Simulation summary

DFT-r2SCAN predicts that substitutional Ge on the Ga site (GeGa) (5-fold site) in orthorhombic Ca2CuGa3Al4 [C222] (1 in 9) has an electronic density of states near the Fermi level (within about 0.4 eV) of 0.256 states/eV per atom. DFT-r2SCAN predicts that substitutional Li on the Pd site (LiPd) in cubic PdAl2 [Fm-3m] (1 in 8) has an electronic density of states near the Fermi level (within about 0.4 eV) of 0.373 states/eV per atom. HISS gives substitutional Ta on the Nb site (TaNb) in tetragonal TiNbRu2 [P4/mmm] (1 in 8) (remark: doubtful: the cells may differ in a second way, such as a distortion that only some of them made, so their differences needn't come from the stated change) an electronic density of states near the Fermi level (within about 0.4 eV) of 0.484 states/eV per atom. DFT-PBEsol predicts that substitutional O on the N site (ON) (site 2 of 4) in tetragonal Ti4Hf3C3N4 [I4mm] (25% O) has an electronic density of states near the Fermi level (within about 0.4 eV) of 0.334 states/eV per atom.